* NbMnRu$_{2}$ (Fm-3m): r²SCAN d ln M/d ln V 0.55, bulk modulus 225 GPa
* CoRh$_{2}$Pt$_{9}$ (P4/mmm): r²SCAN d ln M/d ln V 5.68, bulk modulus 255 GPa
* Mn2Co4AlGe (R-3m): r²SCAN d ln M/d ln V 0.47, bulk modulus 203 GPa
* MnFeCo$_{6}$ (Amm2): r²SCAN d ln M/d ln V 0.42, bulk modulus 191 GPa